SrTl$_{3}$ (Pm$\bar{3}$m), (111) surface plane, 16.9-Å-thick slab by HSE (remark: doubtful: the cells may differ in a second way, such as a distortion that only some of them made, so their differences needn't come from the stated change) -> vacuum work function 3.13 eV
Al$_{2}$IrSc, (001) surface slab, film thickness ~14 Å, plane indexed on the ordered lattice by GGA-PBEsol -> vacuum work function 4.04 eV
CrTi$_{2}$Zn (P4/mmm), (110) surface plane, 8.7-Å-thick slab by HSE -> vacuum work function 4.44 eV
Ag$_{2}$La$_{4}$O (I4/mmm), (001) surface plane, 15.1-Å-thick slab by HSEsol -> vacuum work function 2.30 eV
ScHf2Rh4Zn (R-3m), (10-10) surface, 3.9 Å film by GGA-PBEsol -> vacuum work function 3.83 eV
GeTaTi (I4/mmm), (001) surface plane, 14.1-Å-thick slab by GGA-PBEsol -> vacuum work function 3.68 eV
TiTa4W5 (P4/mmm), (110) surface, 6.8 Å film by r²SCAN -> vacuum work function 4.87 eV
SnV$_{8}$, (101) surface slab, t$_{film}$ ≈ 12 Å, surface ∥ parent {310}_cubic by HSE (remark: doubtful: this k-mesh is coarse for a metal) -> vacuum work function 3.61 eV
Ag$_{3}$BaSb$_{2}$ (C2/m), (110) surface plane, 13.2-Å-thick slab by HSE -> vacuum work function 3.51 eV
Pd$_{3}$Pt$_{4}$ (Immm), (010) surface plane, 5.9-Å-thick slab by r²SCAN+SOC -> vacuum work function 5.41 eV
thorium(IV) carbide (ThC), (001) surface slab, ≈8 Å thick, Th → Nb substitution at the outermost Th sites by r²SCAN -> vacuum work function 4.29 eV
half-Heusler TiIrAs (F-43m), (110) surface, 6.2 Å film by vdW-DF3-opt1 -> vacuum work function 4.39 eV
Au$_{6}$GaMg$_{5}$ (Immm), (001) surface plane, 13.9-Å-thick slab by r²SCAN -> vacuum work function 4.07 eV
PdPtSb$_{2}$ (P$\bar{3}$m1), (10$\bar{1}$0) surface plane, 14.3-Å-thick slab by r²SCAN+SOC -> vacuum work function 4.68 eV
Mo$_{5}$V$_{4}$ (C2/m), (110) surface plane, 14.9-Å-thick slab by HSE -> vacuum work function 3.99 eV
Au4Ag3Sn2 (C2/m), (110) surface, 7.7 Å film by DFT-LDA -> vacuum work function 4.84 eV
BaGa$_{2}$Ir (P6$_{3}$/mmc), (10$\bar{1}$0) surface plane, 3.7-Å-thick slab by SG4 (remark: doubtful) -> vacuum work function 3.06 eV
CrN$_{3}$Zr$_{2}$ (Immm), (010) surface plane, 9.0-Å-thick slab by HSE -> vacuum work function 2.25 eV
LaRhSi$_{2}$ (P2$_{1}$/m), (100) surface plane, 8.8-Å-thick slab by HSEsol+SOC -> vacuum work function 2.82 eV
BaCuSi (P2$_{1}$3), (001) surface plane, 9.8-Å-thick slab by HISS -> vacuum work function 2.93 eV
Co$_{3}$SnTa$_{2}$ (P6$_{3}$/mmc), (10$\bar{1}$0) surface plane, 12.9-Å-thick slab by GGA-PBEsol -> vacuum work function 4.51 eV
Sr2CoWO6 (I4/m), (100) surface, 11.0 Å film by DFT-LDA (remark: not the ground state) -> vacuum work function 4.12 eV
AlCa$_{2}$F$_{8}$, (100) surface slab, film thickness ~13 Å, plane indexed on the ordered lattice by HISS -> vacuum work function 9.44 eV
SrCa4Au2 (P21/m), (100) surface, 7.6 Å film by HSE12s+SOC -> vacuum work function 3.03 eV
La$_{2}$Rh$_{3}$Zn (P6$_{3}$/mmc), (10$\bar{1}$0) surface plane, 4.8-Å-thick slab by r²SCAN+SOC -> vacuum work function 2.63 eV
CaNiSi$_{3}$ (I4mm), (100) surface plane, 8.1-Å-thick slab by BLYP -> vacuum work function 3.72 eV
CaLa$_{2}$Zn (Immm), (001) surface plane, 6.1-Å-thick slab by HSE -> vacuum work function 2.66 eV
AsNTi$_{2}$ (R3m), (11$\bar{2}$0) surface plane, 6.3-Å-thick slab by DFT-LDA -> vacuum work function 4.25 eV
Hf2STe3 (C2/m), sheet, 2 layers by rVV10 -> vacuum work function 4.91 eV
C$_{3}$Nb$_{2}$TaTi (R3m), (11$\bar{2}$0) surface plane, 7.8-Å-thick slab by HSE03 -> vacuum work function 3.56 eV
Co$_{4}$NiPd (P$\bar{6}$m2), (11$\bar{2}$0) surface plane, 5.1-Å-thick slab by HSE (remark: doubtful) -> vacuum work function 4.30 eV
C$_{4}$HfNb$_{2}$Ta (R3m), (11$\bar{2}$0) surface plane, 7.9-Å-thick slab by r²SCAN+SOC -> vacuum work function 3.66 eV